First-principles data

Q: What does r2SCAN+U give for CuEuO6Se2 (C2/c, No. 15)?
A: The Eu 5d orbital occupancy per atom is 0.9, the europium 5d band centre (filled states only, Fermi level at zero) is -5.15 eV, the Eu 4f orbital occupancy per atom is 6.6, the europium 4f band centre (filled states only, Fermi level at zero) is -0.61 eV, the Cu 3d orbital occupancy per atom is 9.5 and the copper 3d band centre (filled states only, Fermi level at zero) is -3.72 eV.

Task: estimate the r2SCAN meta-GGA result for PtSi2 (Cmce).
Answer: partial DOS of Pt 5d states at EF per eV and Pt atom 0.15 and partial DOS of Si 3p states at EF per eV and Si atom 0.14

Task: estimate the HSE06 hybrid DFT result for CeAuBr6 (C2/m).
Answer: calculated Eg (direct) 1.17 eV and calculated Eg (with SOC) 0.96 eV

Task: estimate the r2SCAN meta-GGA result for La2Ag15In2 (R-3m).
Answer: minimum Ag–Ag interatomic distance 2.78 Å, minimum In–In interatomic distance 2.92 Å and first-neighbor distance r(La–Ag) 3.37 Å